TiCuAl4 [I4/mmm] by DFT-r2SCAN => electronic density of states near the Fermi level (within about 0.2 eV) 0.813 states/eV per atom, direction-averaged ω_p 4.472 eV, unscreened plasma energy in the basal plane 4.025 eV, intraband plasma frequency ω_p (E ∥ c) 5.253 eV, bulk resistivity × MFP, directional mean 10.16 10⁻¹⁶ Ω m², bulk resistivity × MFP, basal plane 12.98 10⁻¹⁶ Ω m²
CsCdH3 [Pm-3m] by SCAN => electronic density of states near the Fermi level (within about 0.2 eV) 0.058 states/eV per atom
LaNiBN [P4/nmm] by DFT-r2SCAN => electronic density of states near the Fermi level (within about 0.2 eV) 0.434 states/eV per atom
blue gold (AuIn2) by DFT-PBE => electronic density of states near the Fermi level (within about 0.2 eV) 0.350 states/eV per atom, mean carrier speed at the Fermi energy 11.69 10⁵ m/s